Calculated properties

1. Ga<sub>4</sub>ZnRh<sub>3</sub>Y<sub>2</sub> in P-4m2: r2SCAN spectral reflectance R(λ) at 450 nm 54 %, spectral reflectance R(λ) at 550 nm 51 %, spectral reflectance R(λ) at 633 nm 61 %, spectral reflectance R(λ) at 650 nm 63 %
2. SrPdO<sub>5</sub>P in C2/c: r2SCAN spectral reflectance R(λ) at 450 nm 22 %, spectral reflectance R(λ) at 550 nm 21 %, spectral reflectance R(λ) at 633 nm 12 %, spectral reflectance R(λ) at 650 nm 12 %